formula  space group  theory  remark  result
Hf2Si2TeSe  #99  r2SCAN meta-GGA  -  bulk modulus 51 GPa
NbV2Si6 (niobium vanadium silicide)  #21  r2SCAN meta-GGA  -  lowest optical phonon at the zone centre (negative if imaginary) 154.6 cm⁻¹
intermetallic MoNbV4  #216  vdW-DF3-opt2  doubtful: the average over energy may be far from the value at the Fermi level itself, and can even change the other way  density of states within about 0.2 eV of the Fermi level 0.629 states/eV per atom
HgGeF6  R-3  PBE0  -  calculated smallest direct gap 5.664 eV; shear modulus (Hill average) 12.43 GPa; Young's modulus (Hill average) 29.90 GPa; elastic constant C11 29.42 GPa; elastic constant C12 0.11 GPa; elastic constant C13 16.26 GPa
intermetallic MoAl  #194  r2SCAN meta-GGA  -  density 6.624 g/cm³; mean distance to the nearest neighbour 2.756 Å; lattice constant a 2.832 Å; lattice constant c 8.874 Å; mean distance from the Mo site to its 12 nearest neighbours 2.794 Å
Au2CuSbS4  #121  PET-OMAD-S (machine-learned potential)  without LO-TO splitting  top optical phonon 287 cm⁻¹
Sn2Bi2Te2S3  Cm  DFT (PBEsol)  -  highest zone-centre vibration of the computed cell 218.2 cm⁻¹
SnSiGe3  #12  PET-OMAD-S (machine-learned potential)  -  longitudinal speed of sound in a polycrystal 4.575 km/s; transverse speed of sound in a polycrystal 2.547 km/s; elastic Debye temperature 291.8 K